Computed values

amorphous InGaZnO4 of low density (5.53 g/cm³), hydroxyl's H at interstitial H (charge +1) by LAK on r2SCAN geometries (remark: such values missed their lab check, which had only other elements; a learned potential made the glass; some sites aren't minima in HSE06; some sites include a lasting rearrangement of the glass) -> mean magnitude of the ²H quadrupolar coupling constant C_Q over 32 sites 0.252 MHz, smallest absolute ²H quadrupole coupling constant C_Q among 32 sites 0.121 MHz, max. absolute ²H QCC (C_Q, 32 sites) 0.309 MHz, SD (1σ) of abs(C_Q) for ²H over 32 sites 0.048 MHz, mean magnitude of the ²H quadrupolar coupling constant C_Q over the 5 sites whose O is bonded to 1 Ga and 2 Zn 0.265 MHz, size of the quadrupole coupling C_Q of ²H (mean over the 4 sites where its O is bonded to 2 In) 0.256 MHz